{"formula": "amorphous InGaZnO4 (a-InGaZnO4)", "case": "O atom (of those within 4 Å) whose 1s level changes most at an O vacancy (charge +2)", "xc": "HSE06 on r2SCAN geometries", "remark": "such values missed their lab check; a learned potential made the glass; some sites include a lasting rearrangement of the glass", "mean abs(C_Q) of ¹⁷O bonded to 1 In and 2 Zn (3 sites) [MHz]": 3.99}
{"formula": "a-InZnO (In:Zn = 1:5)", "case": "O atom (of those within 4 Å) whose 1s level changes most at an O vacancy holding one H (charge +1)", "xc": "LAK on r2SCAN geometries", "remark": "such values missed their lab check; a learned potential made the glass; some sites include a lasting rearrangement of the glass", "average absolute ¹⁷O quadrupole coupling constant C_Q for 6 sites [MHz]": 2.88, "unsigned ¹⁷O QCC (C_Q), min. over 6 sites [MHz]": 1.13, "maximum absolute nuclear quadrupole coupling constant C_Q of oxygen-17 among 6 sites [MHz]": 4.58, "1σ dispersion in the magnitude of C_Q (e²qQ/h) for ¹⁷O over 6 sites [MHz]": 1.21}
{"formula": "amorphous Ga-Zn oxide (Ga:Zn = 2:1)", "case": "O atom (of those within 4 Å) whose 1s level changes most at interstitial H (charge -1)", "xc": "r²SCAN", "remark": "such values missed their lab check; a learned potential made the glass; most sites include a lasting rearrangement of the glass; most sites probably have a lower form", "average absolute ¹⁷O quadrupole coupling constant C_Q for 6 sites [MHz]": 4.29, "unsigned ¹⁷O QCC (C_Q), min. over 6 sites [MHz]": 3.01, "maximum absolute nuclear quadrupole coupling constant C_Q of oxygen-17 among 6 sites [MHz]": 5.22, "1σ dispersion in the magnitude of C_Q (e²qQ/h) for ¹⁷O over 6 sites [MHz]": 1.01}
{"formula": "amorphous In-Ga-Zn oxide (In:Ga:Zn = 3:1:1)", "case": "O atom (of those within 4 Å) whose 1s level changes most at an O vacancy holding one H (charge -1; with two electrons trapped on metals)", "xc": "LAK on r2SCAN geometries", "remark": "such values missed their lab check; a learned potential made the glass; most sites may ionize in a larger cell; some sites include a lasting rearrangement of the glass; most sites are probably less stable than at charge +1", "average absolute ¹⁷O quadrupole coupling constant C_Q for 9 sites [MHz]": 3.42, "unsigned ¹⁷O QCC (C_Q), min. over 9 sites [MHz]": 1.84, "maximum absolute nuclear quadrupole coupling constant C_Q of oxygen-17 among 9 sites [MHz]": 5.04, "1σ dispersion in the magnitude of C_Q (e²qQ/h) for ¹⁷O over 9 sites [MHz]": 1.07}